DFT results

- neutral Mg atom interacting with a neutral Zn atom in vacuum, lowest electronic state found, relative to the separate atoms: scalar-relativistic MP2 (remark: not checked against measurements) potential energy of interaction with the atoms 0.5 Å apart 718.4 eV, potential energy of interaction with the atoms 0.6 Å apart 417.7 eV, potential energy of interaction with the atoms 0.7 Å apart 255.6 eV, potential energy of interaction with the atoms 0.8 Å apart 154.3 eV, potential energy of interaction with the atoms 0.9 Å apart 93.84 eV, potential energy of interaction with the atoms 1 Å apart 59.01 eV
- an adlayer of atomic Al on Mo(321), 1.11 nm² cell: rev-vdW-DF2 φ (coverage 16.2 nm⁻²) 4.65 eV, average net Bader charge on each adsorbate at 16.2 nm^-2 0.23 e
- bond scission of adsorbed CH$_3$C(C)C(CH$_2$)CH$_3$ that gives CH$_3$C(C)C(CH)CH$_3$* and H* on ruthenium (0001): RPBE//rev-vdW-DF2 (remark: not checked against measurements) ΔE$_{rxn}$ (species adsorbed separately) -0.53 eV
- amorphous In-Zn oxide (In:Zn = 1:2), In atom (neighbours O at 2.08, 2.14, 2.15, 2.15 and 2.27 Å; nearest metal Zn at 3.05 Å; 4.98 Å from the defect) at an O vacancy (charge +1; the missing O was bonded to 1 In and 2 Zn; nearest metals Zn at 1.9 Å, In at 2.0 Å, Zn at 2.9 Å, Zn at 3.3 Å and Zn at 3.4 Å): r2SCAN (remark: not checked against measurements; a learned potential made the glass; it may ionize in a larger cell; this method's Ga and In couplings were 30 to 70% too small in two measured radicals; the isotropic part lacks core polarization; this form is never the stable one in HSE06) ¹¹⁵In hyperfine tensor average (A$_{xx}$ + A$_{yy}$ + A$_{zz}$)/3 62.5 MHz, ¹¹⁵In A-tensor principal value (smallest by absolute value) 61.2 MHz, principal hyperfine parameter A$_{ii}$ of ¹¹⁵In (second largest in magnitude) 61.4 MHz, ¹¹⁵In hyperfine coupling tensor principal component (largest in magnitude) 64.9 MHz